Computed values

Q: What does r²SCAN give for K₄Na₂MnCl₈ (I4/mmm) (remark: doubtful)?
A: The hole effective mass (harmonic mean over directions) is 8.132 mₑ.

Q: What does GGA-PBEsol give for ScBiAl₂O₆ (R3)?
A: The hole effective mass (harmonic mean over directions) is 1.533 mₑ, the modulus of rigidity (Hill average) is 96.20 GPa, the Young's modulus (Voigt–Reuss–Hill average) is 242.5 GPa, the C11 is 349.5 GPa, the C12 is 147.8 GPa and the C13 is 81.39 GPa.

Task: estimate the PBE+D3 result for Li₂BaSrB₆S₁₂ (P1).
Answer: hole effective mass (harmonic mean over directions) 2.169 mₑ and energy relative to the composition-weighted average of LiBaB₃S₆ and LiSrB₃S₆ in their Cc forms 0.692 meV atom⁻¹

Q: What does GGA-PBE give for β-quartz silicon(IV) oxide (remark: doubtful)?
A: The hole effective mass (harmonic mean over directions) is 3.038 mₑ.

Task: estimate the rSCAN result for LaLuAl₂O₆ (R3) (remark: doubtful).
Answer: hole effective mass (harmonic mean over directions) 1.700 mₑ

Q: What does rev-vdW-DF2 give for a sheet of WSSe (P-3m1) (2 layers)?
A: The hole effective mass (harmonic mean over directions) is 0.835 mₑ.

Task: estimate the vdW-DF-C09 result for Cd₆Se₃Te₂S (Cm).
Answer: hole effective mass (harmonic mean over directions) 0.187 mₑ

Task: estimate the GGA-PBE result for InAl₂GaP₄ (Cm).
Answer: hole effective mass (harmonic mean over directions) 0.332 mₑ, highest zone-center phonon frequency of the computed cell 415.8 cm-1 and energy relative to the composition-weighted average of InGa₃P₄ and InAl₃P₄ in their Cm forms 0.923 meV atom⁻¹